Simulation summary

Compound	Case	Theory	Remark	Result
aqueous reaction HF + H14F2Si10 (SMILES F[Si]1(F)[SiH]2[SiH2][SiH]3[SiH2][SiH]([SiH2]2)[SiH2][SiH]1[SiH2]3) → H15F3Si10 (SMILES F[Si](F)(F)[SiH]1[SiH2][SiH]2[SiH2][SiH2][SiH2][SiH]([SiH2]2)[SiH2]1)	undissociated solutes at 1 mol L⁻¹ in pure water, no explicit solvent molecules	LC-ωPBE-D3(BJ)/SMD//B3LYP-D4	checked against only a few measurements; the continuum hydrates HF too weakly	free energy of reaction ΔGr (T = 25 °C) -92.9 kJ mol⁻¹
conversion of H2O and GaCl2(PH2)(H2O) to PH3 and GaCl2(OH)(H2O) in an aqueous medium	undissociated solutes at 1 mol L⁻¹ in pure water, no explicit solvent molecules	r²SCAN-D4/SMD//B3LYP-D4	checked against only a few measurements	free energy of reaction ΔGr (T = 25 °C) -11.4 kJ mol⁻¹
the aqueous reaction HCl + Ga(OH)2(OGaF(OH)(H2O))(H2O) → GaFCl(OH)(H2O) + Ga(OH)3(H2O)	undissociated molecules at 1 mol/L in pure water, no explicit solvent	ωB97M-V/SMD//B3LYP-D4	checked against only a few measurements	free energy of reaction ΔGr (T = 25 °C) -27.0 kJ mol⁻¹; electronic energy difference ΔEel (products minus reactants) -16.8 kJ mol⁻¹
the aqueous reaction H2O + InCl2(PH2)(H2O) → PH3 + InCl2(OH)(H2O)	undissociated molecules at 1 mol/L in pure water, no explicit solvent	ωB97M-V/C-PCM//B3LYP-D4	checked against only a few measurements	free energy of reaction ΔGr (T = 25 °C) 34.1 kJ mol⁻¹
conversion of As(OH)2(OAs(OH)2) and H2O into 2 As(OH)3 in water	undissociated solutes at 1 mol L⁻¹ in pure water, no explicit solvent molecules	r²SCAN-D4/SMD//B3LYP-D4	checked against only a few measurements	free energy of reaction ΔGr (T = 25 °C) -16.2 kJ mol⁻¹
H2O2 + Zr(OH)3(OSi(OH)3) → Zr(OH)3(OOH) + Si(OH)4 (in water)	undissociated solutes at 1 mol L⁻¹ in pure water, no explicit solvent molecules	DLPNO-CCSD(T)/CBS//B3LYP-D4 plus ωB97M-V/SMD solvation	checked against only a few measurements	free energy of reaction ΔGr (T = 25 °C) 6.8 kJ mol⁻¹
conversion of HF and GeH(GeH3)3 to GeF(GeH3)3 and H2 in an aqueous medium	undissociated solutes at 1 mol L⁻¹ in pure water, no explicit solvent molecules	r²SCAN-D4/SMD//B3LYP-D4	checked against only a few measurements; the continuum hydrates HF too weakly	free energy of reaction ΔGr (T = 25 °C) -29.7 kJ mol⁻¹
conversion of NH2OH and Si(OH)2(OSiH3)2 to Si(OH)2(ONH2)(OSiH3) and SiH3(OH) in an aqueous medium	undissociated solutes at 1 mol L⁻¹ in pure water, no explicit solvent molecules	PBE0-D3(BJ)/SMD//B3LYP-D4	checked against only a few measurements	free energy of reaction ΔGr (T = 25 °C) 21.9 kJ mol⁻¹